Cleavage on the (001) plane of BaTiO3 (space group P4mm) (tetragonal perovskite structure, cut between atomic planes 1.97 Å apart, with O outermost on one side and Ba on the other) was studied in PBEsol on rescaled r2SCAN geometries (remark: not checked against measurements; may be of another magnetic state; in r2SCAN the structure is unstable, or nearly so, even before it's strained; may depend on the slab's thickness), where its relaxed work of separation W_sep in the 1×1 surface cell (both surfaces combined) equals 2.48 J m⁻² and its ideal work of separation W_sep to create two unrelaxed surfaces equals 2.94 J m⁻².
Within r2SCAN+rVV10 on r2SCAN geometries, mode I cleavage on (111) in zinc telluride (ZnTe) (space group F-43m, #216) (stepped cleavage, 8.65 × 8.65 Å surface cell, γ = 60°) (remark: not checked against measurements; may depend on the slab's thickness) is found to have a relaxed W_sep (two-surface total, lowest-energy r2SCAN geometry found) of 1.083 J m⁻².
Mode I cleavage on (100) in aluminum antimonide (AlSb) (space group F-43m, #216) (for a stepped cleave in a cell measuring 6.18 by 6.18 Å) was studied in r2SCAN meta-GGA (remark: not checked against measurements; the clean faces are a reconstruction, which may need heat to form; may depend on the slab's thickness), where its relaxed W_sep (two-surface total, lowest-energy r2SCAN geometry found) equals 1.76 J m⁻².
Cleavage on the (10-11) plane of Co (space group P63/mmc) (cut between atomic planes 1.56 Å apart) was studied in r2SCAN on rescaled PBEsol geometries (remark: not checked against measurements), where its relaxed work of separation W_sep in the 1×1 surface cell (both surfaces combined) equals 5.05 J m⁻², its ideal work of separation W_sep to create two unrelaxed surfaces equals 5.07 J m⁻² and its peak tensile stress in unrelaxed cleavage, approximated by the stress at PBEsol's peak-stress opening equals 32.3 GPa.
Mode I cleavage on (110) in N2OSi2 (space group Cmc21, #36) (Si2N2O-type (a > b > c), N termination on both surfaces, cleavage between atomic layers 1.47 Å apart) was studied in PBEsol on rescaled r2SCAN geometries (remark: not checked against measurements), where its relaxed work of separation W_sep in the 1×1 surface cell (both surfaces combined) equals 3.87 J m⁻², its ideal work of separation W_sep to create two unrelaxed surfaces equals 5.41 J m⁻² and its critical stress σc for rigid cleavage, estimated at the r²SCAN peak-stress opening equals 42.3 GPa.
Cleavage along a (111) plane doped with Se at Ir sites in Ir (space group Fm-3m, #225) (Se areal density 3.91 nm⁻², i.e. 1 per 4 in-plane primitive cells, uncharged cell, interlayer spacing 2.22 Å at the cut) was studied in r2SCAN+rVV10 on r2SCAN geometries (remark: not checked against measurements), where its ideal work of separation to form two relaxed surfaces equals 4.06 J m⁻².
Cleavage along a (100) plane doped with Si at Mo sites in Mo (space group Im-3m, #229) (Si areal density 2.52 nm⁻², i.e. 1 per 4 in-plane primitive cells, uncharged cell, interlayer spacing 1.58 Å at the cut) was studied in PBEsol on rescaled r2SCAN geometries (remark: not checked against measurements; may be of another magnetic state), where its ideal work of separation to form two relaxed surfaces equals 6.56 J m⁻².
Within r2SCAN meta-GGA, mode I cleavage on (0001) in tantalum nitride (TaN) (space group P-62m, #189) (ε-phase structure, cut dividing one atomic plane's atoms between the two faces, terminations N versus mixed Ta/N) (remark: not checked against measurements; r2SCAN probably overstates the clean faces' magnetism) is found to have a relaxed work of separation W_sep in the 1×1 surface cell (both surfaces combined) of 6.69 J m⁻².